Task: estimate the r2SCAN+D4 result for the lithium copper gallium fluoride Li2CuGaF6 (#58).
Answer: E_form -2.65 eV/atom

Task: estimate the r2SCAN meta-GGA result for the (001) surface of tungsten ruthenium boride WRuB4 (#51).
Answer: electron work function 4.62 eV

Q: What does r2SCAN meta-GGA give for the silver uranium sulfide AgUS3 (#12)?
A: The atomic volume is 24.8 Å³/atom.

Task: estimate the r2SCAN+rVV10 result for AlZn3LiO8H8Br4Cl2 (#1).
Answer: calculated Kane energy at the minimum direct band gap 0.00 eV

Task: estimate the r2SCAN+rVV10 result for the (201) surface of silver telluride AgTe2 (#205).
Answer: electron work function 5.00 eV

Task: estimate the r2SCAN meta-GGA result for In2Al3As5 (Imm2) (gap: own, wavelength: 1550, thickness: 500).
Answer: calculated energy of the absorption threshold above the fundamental gap 0.14 eV, calculated Kane energy at the minimum direct band gap 4.92 eV, refractive index at 1550 nm 3.01 and Δn at 1550 nm 0.020

Task: estimate the DD-RSH-CAM with spin-orbit coupling result for tetragonal TaRbO3.
Answer: calculated energy by which the lowest direct gap exceeds the band gap with the DD-RSH-CAM functional 0.65 eV

Task: estimate the r2SCAN meta-GGA result for the (010) surface of TaReB (Ima2).
Answer: E_surf 3.21 J m-2

Q: What does phonons at Γ and the response to a field (r2SCAN+rVV10) give for Mg6As3P (#137)?
A: The static dielectric constant used in AMSET is 12.2 and the polar phonon effective energy ħω_eff is 35 meV.

Task: estimate the r2SCAN+rVV10 result for the (10-13) surface of calcium yttrium sulfide Ca2YS3 (#164).
Answer: E_surf 0.91 J m-2

Task: estimate the r2SCAN meta-GGA result for the (10-14) surface of hafnium tantalum carbide HfTaC2 (#166).
Answer: electron work function 3.46 eV

Task: estimate the r2SCAN meta-GGA result for the gadolinium gold oxide GdAu3O6 (#148).
Answer: modulus of elasticity in shear 31 GPa and Young's modulus 80 GPa

Task: estimate the r2SCAN meta-GGA result for Tl2Si2O5(100) (#202).
Answer: E_surf 0.24 J m-2

Task: estimate the r2SCAN meta-GGA result for the thulium sulfide Tm11S14 (#12).
Answer: √⟨v_F²⟩ 4.84 10⁵ m/s and plasma frequency anisotropy ωp,mid/ωp,min 3.4

Q: What does r2SCAN+rVV10 give for the lanthanum bismuth palladium selenide La4BiPdSe3 (#160)?
A: The photon-energy span of the hyperbolic band is 0.00 eV, the C* is 3, the L* colour parameter is 57, the CIELAB red–green component is -2, the CIE 1976 colour parameter b* is -1 and the minimum principal-axis plasma energy ħω_p,min is 3.58 eV.

Q: What does r2SCAN meta-GGA give for intermetallic TiAl7 (#129)?
A: The net magnetization is 0.00 Bohr magnetons per atom.

Task: estimate the r2SCAN+U result for the copper aluminum oxide Cu2AlO4 (#10).
Answer: B0 66 GPa

Q: What does r2SCAN meta-GGA give for the scandium oxide Sc8O7 (#166)?
A: The relative width of the superconducting gap distribution on the Fermi surface in r2SCAN, with any spin-orbit coupling correction is 46 %, the defect-free London length λL calculated with r2SCAN, including the spin-orbit correction if any is 84 nm, the superconducting coherence length in the clean limit is 12 nm, the λep⟨(ħω)²⟩ in r²SCAN, including any correction for spin–orbit coupling is 785 meV² and the logarithmic average phonon frequency ω_log in r2SCAN, including any spin-orbit correction is 16.8 meV.

Task: estimate the r2SCAN meta-GGA result for Ni3ThDyP3O (#129) (remark: 4f moments left out).
Answer: net magnetization 0.00 Bohr magnetons per atom

Task: estimate the r2SCAN meta-GGA result for the (010) surface of niobium germanide NbGe2 (#63).
Answer: E_surf 0.90 J m-2

Task: estimate the HSE06 hybrid DFT result for SrAl2O7B2 (#155).
Answer: calculated Eg 6.39 eV

Task: estimate the r2SCAN+rVV10 result for the (201) surface of Cd2Ge2As3P (C2).
Answer: E_surf 0.79 J m-2

Task: estimate the r2SCAN meta-GGA result for LaBiAl2S6 (Pmn21).
Answer: density ρ 4.35 g/cc, signed distance to the hull of all other phases (positive above) 78 meV per atom and E_coh per atom 4.42 eV/atom

Q: What does phonons at Γ and the response to a field (r2SCAN+rVV10) give for Cd2BiSbI4 (#10) (temperature: 600, bands: hse06, carriers: electrons, doping: 19)?
A: The static dielectric constant used in AMSET is 11.1 and the polar phonon effective energy ħω_eff is 14 meV.

Task: estimate the r2SCAN meta-GGA result for the manganese iron cobalt germanide Mn4Fe3Co8Ge (#221).
Answer: net magnetization 2.01 Bohr magnetons per atom

Task: estimate the HSE06 hybrid DFT result for ZnSeO3 (#62).
Answer: calculated Eg 5.20 eV

Task: estimate the r2SCAN meta-GGA result for intermetallic V7Fe17Ga8 (#107).
Answer: net magnetization 0.07 Bohr magnetons per atom

Q: What does r2SCAN meta-GGA give for CaSiTeO6 (P-6c2)?
A: The B0 is 130 GPa.

Q: What does a fit to the RPA's screening (on r2SCAN's bands) give for NbZrO3N (#2)?
A: The inverse screening length μ is 1.45 Å⁻¹.

Q: What does HSE06 hybrid DFT give for GaNaSi7P2 (#11)?
A: The calculated Eg is 1.14 eV.

Task: estimate the r2SCAN meta-GGA result for NiAs-type IrSb(10-10).
Answer: E_surf 0.97 J m-2

Task: estimate the AMSET (on HSE06's bands) result for the magnesium arsenide MgAs4 (#14) (wavelength: 850, thickness: 600, diameter: 5, bias: 1.2, gap: HSE06, bands: hse06).
Answer: μn (photodiode) 214.7 cm²/(V s) and mobility μp of holes in the photodiode material 203.9 cm²/(V s)